First-principles data

Compound  Symmetry  System  Functional  Remark  Energy above the r2SCAN ground-state configuration (H coordinated by 4 Mo, ZPE not included) [eV]
Mo3Si  Pm-3n  interstitial H, another low site, H next to 3 Mo and 1 Si, 1.75 Å from the nearest ideal Si site  PBEsol on rescaled r2SCAN geometries  not checked against measurements  0.08